First-principles data

Compound; Symmetry; Case; Functional; Result
TiTaSi2; P2/m; -; PBEsol; lowest optical phonon frequency at Γ (imaginary shown as negative) -66.71 cm-1
trigonal Mg5 Te6 Zn1; P-31m, #162; ε_[0001] = +1%, uniaxial; SG4; lowest optical phonon frequency at Γ (imaginary shown as negative) 53.27 cm-1
tetragonal Cu1 Fr5 O2 Se1; P4/mmm, #123; -; r2SCAN; lowest optical phonon frequency at Γ (imaginary shown as negative) 21.58 cm-1
delafossite ScCuO2; R-3m, #166; (11-20) biaxial strain, ε = +1%; r2SCAN; lowest optical phonon frequency at Γ (imaginary shown as negative) 138.7 cm-1
monoclinic Hg1 Pb1 S3 Te2 Zn3; Cm, #8; -; MACE-MPA-0+D3(BJ) (machine-learned potential); lowest optical phonon frequency at Γ (imaginary shown as negative) 23.18 cm-1
monoclinic F2 La1 Lu3 N2 Se2; Cm, #8; (010) biaxial strain, ε = -1%; PBEsol; "lowest optical phonon frequency at Γ (imaginary shown as negative) 64.95 cm-1; mean electronic dielectric constant ε∞ 6.379; mean long-wavelength refractive index 2.526"
rock-salt indium arsenide; Fm-3m, #225; (001) biaxial strain, ε = +2%; HISS; lowest optical phonon frequency at Γ (imaginary shown as negative) 65.10 cm-1
orthorhombic S3 Se1 Sn1 Sr2; Ama2, #40; -; PBEsol; lowest optical phonon frequency at Γ (imaginary shown as negative) 26.76 cm-1